When the (1 0 0) face of orthorhombic Al9 Sb5 Te6 (Pmm2) is calculated with r2SCAN+rVV10, the specific surface energy is 0.53 J/m².
We ran r²SCAN on the (41-50) surface of Ga3GeAs3 (R3) and found that its specific surface energy is 0.75 J/m².
We ran r²SCAN on the (1 0 0) face of cubic ordered Hf0.75Zr0.25N (Pm-3m) and found that its specific surface energy is 1.65 J/m².
When the (0 1 0) face of orthorhombic molybdenum iridium boride Mo2Ir3B5 (Imm2) is calculated with r²SCAN, the specific surface energy is 2.90 J/m².
When the (3 2 0) face of orthorhombic ordered Sc0.5Al0.5N (Pna21) is calculated with r²SCAN, the specific surface energy is 1.90 J/m².
We ran r2SCAN+rVV10 on the (1 3 0) face of orthorhombic Hg4 Se6 Si1 (C222) and found that its specific surface energy is 0.33 J/m².
When the (0 1 1) face of orthorhombic potassium sodium platinum telluride KNaPtTe (Pmmn) is calculated with r²SCAN, the specific surface energy is 0.38 J/m².
We ran r²SCAN on the (001) surface of Ba3Ga3N5 (C2/c) and found that its specific surface energy is 0.75 J/m².
We ran r2SCAN+rVV10 on the (1 -2 0) face of triclinic Al3 Au1 Cs4 Fe3 H18 (P-1) (no spin) and found that its specific surface energy is 0.26 J/m².
We ran r2SCAN+rVV10 on the (1 0 0) face of monoclinic Cs2 Ge2 Te5 (C2/c) and found that its specific surface energy is 0.16 J/m².
When the (071) surface of Cs3AuBr (Ama2) is calculated with r2SCAN+rVV10, the specific surface energy is 0.19 J/m².
When the (12-32) surface of Ca2MgPd3 (R-3m) is calculated with r²SCAN, the specific surface energy is 1.01 J/m².
We ran r²SCAN on the (0 1 0) face of monoclinic ScZr4Os5 intermetallic (C2/m) and found that its specific surface energy is 2.67 J/m².
We ran r²SCAN on the (21-34) surface of Li2Mg12ScAlO16 (R-3m) and found that its specific surface energy is 1.74 J/m².
When the (1 1 0) face of orthorhombic germanium telluride (Cmc21) is calculated with r2SCAN+D4, the specific surface energy is 0.29 J/m².
When the (1 1 2) face of tetragonal lutetium nickel zinc germanide LuNiZnGe2 (I-4m2) (no spin) is calculated with PBEsol, the specific surface energy is 1.16 J/m².
When the (1 0 0) face of orthorhombic As2 Bi1 Cs5 Si1 (Pnma) is calculated with r²SCAN, the specific surface energy is 0.16 J/m².
When the (0 0 1) face of monoclinic Br1 Cu1 Se1 Te1 (P21/c) is calculated with r2SCAN+rVV10, the specific surface energy is 0.18 J/m².
We ran r2SCAN+rVV10 on the (112) surface of (BF3)(CF4)2(ClO2F) (P1) and found that its specific surface energy is 0.09 J/m².
When the (010) surface of BeVF4 (Cmcm) is calculated with r2SCAN+rVV10, the specific surface energy is 0.79 J/m².
When the (1 0 1) face of tetragonal Ge1 Hg1 S4 Zn1 (I-4) is calculated with r²SCAN (remark: may be polar), the specific surface energy is 0.56 J/m².
When the (110) surface of PbBiTeI3 (P-4m2) is calculated with r2SCAN+rVV10, the specific surface energy is 0.23 J/m².
We ran r2SCAN+rVV10 on the (31-2) surface of Sc4Se3S2 (C2/m) and found that its specific surface energy is 0.66 J/m².
When the (001) surface of Ag2HgO2 (P21/c) is calculated with r2SCAN+rVV10, the specific surface energy is 0.79 J/m².